DFT results

- hexagonal CO2 (carbon dioxide) (P6222): TASK calculated band gap 7.94 eV